Calculated properties

α-AlF3(11-20), top Al atom (originally bonded to 5 F) carrying 1 NMe2 (the surface has 1 F fewer), 1.39 nm² cell by r²SCAN+rVV10 => atomic charge of Al from Bader analysis 2.61 e, overall QTAIM (Bader) charge of the ligands -0.76 e, displacement of the Al atom away from the surface 0.00 angstrom, shortest Al–surface bond length 1.76 angstrom, number of surface atoms still bonded to the Al atom 3
fluorinated α-Al2O3(0001) with 10.2 F/nm², top Al atom (originally bonded to 3 F and 3 O) carrying 2 acac (the surface has 2 F fewer), in a rebuilt form of the surface, 1.37 nm² cell by r²SCAN+rVV10 (remark: crowded by its periodic images; the starting site has a lower form; the surface has many rebuilt forms, and lower ones may exist) => atomic charge of Al from Bader analysis 2.61 e, overall QTAIM (Bader) charge of the ligands -1.71 e, displacement of the Al atom away from the surface -0.12 angstrom, shortest Al–surface bond length 1.76 angstrom, number of surface atoms still bonded to the Al atom 4